Simulation summary

PBE0-D3(BJ) run on gaseous VI finished: molecular dipole moment = 4.92 D, HOMO eigenvalue = -5.66 eV, calculated frontier orbital energy gap = 3.11 eV, ZPE correction to the electronic energy = 1.5 kJ/mol, S°_298 = 273 J/(mol K), harmonic wavenumber of the strongest infrared band = 253 1/cm
rev-vdW-DF2 run on gaseous Ti(C11H20N3)(iPr-guan)(NMe2)2 (C11H20N3 has SMILES CC(C)(C)n1ccn(C(C)(C)C)c1=[N-]), from the crystal with space group P212121, 4 formula units per primitive cell finished: μ = 4.52 D, average length of the Ti–N bonds = 2.030 Å
PBE0-D3(BJ) run on gaseous CoHBr finished: molecular dipole moment = 1.57 D, HOMO eigenvalue = -8.12 eV, calculated frontier orbital energy gap = 4.18 eV, ZPE correction to the electronic energy = 15.9 kJ/mol, S°_298 = 272 J/(mol K), harmonic wavenumber of the strongest infrared band = 1880 1/cm
PBE0-D3(BJ) run on gaseous LaCp2I finished: molecular dipole moment = 4.28 D, HOMO eigenvalue = -6.57 eV, calculated frontier orbital energy gap = 4.74 eV, ZPE correction to the electronic energy = 439.6 kJ/mol, S°_298 = 490 J/(mol K), harmonic wavenumber of the strongest infrared band = 795 1/cm
PBE0-D3(BJ) run on gaseous CuI finished: molecular dipole moment = 4.34 D, HOMO eigenvalue = -6.88 eV, calculated frontier orbital energy gap = 3.96 eV, ZPE correction to the electronic energy = 1.6 kJ/mol, S°_298 = 256 J/(mol K), harmonic wavenumber of the strongest infrared band = 262 1/cm
PBE0-D3(BJ) run on gaseous TiCl4 finished: molecular dipole moment = 0.00 D, energy of the highest occupied molecular orbital (HOMO) = -9.63 eV, calculated HOMO-LUMO gap (E_LUMO − E_HOMO) = 5.93 eV, zero-point correction = 15.2 kJ/mol, absolute entropy at 298 K and standard pressure = 351 J/(mol K)
ωB97M-V without VV10//ωB97X-D3(BJ) run on gaseous NFCl2, name: dichlorofluoroamine finished: dipole moment μ = 0.84 D, isotropic static electronic polarizability = 6.53 Å3
ωB97M-V without VV10//ωB97X-D3(BJ) run on gaseous Bi(NH2), name: amidobismuth finished: dipole moment μ = 1.09 D
ωB97M-V without VV10//ωB97X-D3(BJ) run on gaseous GaMe(SiMe3), name: methyl(trimethylsilyl)gallium finished: dipole moment μ = 0.86 D
ωB97M-V without VV10//ωB97X-D3(BJ) run on gaseous 1,3,5-C6H3F3, name: 1,3,5-trifluorobenzene finished: dipole moment μ = 0.00 D, isotropic static electronic polarizability = 10.3 Å3
ωB97M-V without VV10//ωB97X-D3(BJ) run on gaseous AsCl2(OEt), name: dichloro(ethoxy)arsine finished: dipole moment μ = 1.51 D
ωB97M-V without VV10//ωB97X-D3(BJ) run on gaseous MoO2Cl(NMe2), name: chloro(dimethylamido)dioxomolybdenum finished: dipole moment μ = 4.83 D
scalar-relativistic r²SCAN run on two-atom system of uncharged Cr and Nb in free space, lowest electronic state found, positive when Nb carries the partial positive charge finished: dipole moment at a separation of 0.6 Å = 1.90 D, dipole moment at a separation of 0.7 Å = -0.55 D, dipole moment at a separation of 0.8 Å = -0.57 D, dipole moment at a separation of 0.9 Å = -0.57 D, dipole moment at a separation of 1 Å = -0.60 D, dipole moment at a separation of 1.1 Å = -0.45 D
ωB97M-V without VV10//ωB97X-D3(BJ) run on gaseous S(OH)(OEt), name: ethoxo(hydroxo)sulfur finished: dipole moment μ = 1.15 D
rev-vdW-DF2 run on gaseous SnC2H6S, the monomer of Sn3(Me)6S3, from the crystal with space group P21/c, 8 formula units per primitive cell finished: μ = 4.85 D
ωB97M-V without VV10//ωB97X-D3(BJ) run on gaseous Ru(OH)4, name: tetrahydroxoruthenium finished: dipole moment μ = 1.96 D
PBE0-D3(BJ) run on gaseous HfCp2(NMe2)2 finished: molecular dipole moment = 0.82 D, HOMO eigenvalue = -5.22 eV, calculated frontier orbital energy gap = 4.89 eV, ZPE correction to the electronic energy = 874.0 kJ/mol, S°_298 = 576 J/(mol K), harmonic wavenumber of the strongest infrared band = 2948 1/cm
scalar-relativistic r²SCAN run on two-atom system of uncharged Al and Sb in free space, lowest electronic state found, positive when Sb carries the partial positive charge finished: dipole moment at a separation of 2 Å = -2.46 D, dipole moment at a separation of 2.2 Å = -1.29 D, dipole moment at a separation of 2.4 Å = -1.60 D
PBE0-D3(BJ) run on gaseous SiH3N(CH3)2 finished: molecular dipole moment = 0.99 D, energy of the highest occupied molecular orbital (HOMO) = -6.41 eV, calculated HOMO-LUMO gap (E_LUMO − E_HOMO) = 6.18 eV, zero-point correction = 281.1 kJ/mol, absolute entropy at 298 K and standard pressure = 327 J/(mol K)
scalar-relativistic r²SCAN run on two-atom system of uncharged Br and Tc in free space, lowest electronic state found, positive when Tc carries the partial positive charge finished: dipole moment at a separation of 1.3 Å = -0.72 D, dipole moment at a separation of 1.4 Å = -0.34 D, dipole moment at a separation of 1.5 Å = 0.30 D, dipole moment at a separation of 1.6 Å = 0.99 D, dipole moment at a separation of 1.8 Å = 1.51 D, dipole moment at a separation of 2 Å = 2.22 D
PBE0-D3(BJ) run on gaseous BCl2(dmp), dmp: 3-dimethylaminopropyl finished: molecular dipole moment = 6.01 D, HOMO eigenvalue = -7.58 eV, calculated frontier orbital energy gap = 7.13 eV, ZPE correction to the electronic energy = 468.0 kJ/mol, S°_298 = 407 J/(mol K), harmonic wavenumber of the strongest infrared band = 808 1/cm
rev-vdW-DF2 run on gaseous Ta2(OiPr)8(OMe)2, from the crystal with space group P-1, 1 formula unit per primitive cell finished: μ = 0.00 D, lowest harmonic wavenumber = 22 1/cm, average length of the Ta–O bonds = 1.999 Å, mean bridged Ta-Ta distance = 3.496 Å
PBE0-D3(BJ) run on gaseous PH2F finished: molecular dipole moment = 1.32 D, HOMO eigenvalue = -7.88 eV, calculated frontier orbital energy gap = 6.89 eV, ZPE correction to the electronic energy = 51.2 kJ/mol, S°_298 = 244 J/(mol K), harmonic wavenumber of the strongest infrared band = 816 1/cm
PBE0-D3(BJ) run on gaseous WFCl5 finished: molecular dipole moment = 0.74 D, HOMO eigenvalue = -9.17 eV, calculated frontier orbital energy gap = 3.93 eV, ZPE correction to the electronic energy = 24.1 kJ/mol, S°_298 = 419 J/(mol K), harmonic wavenumber of the strongest infrared band = 381 1/cm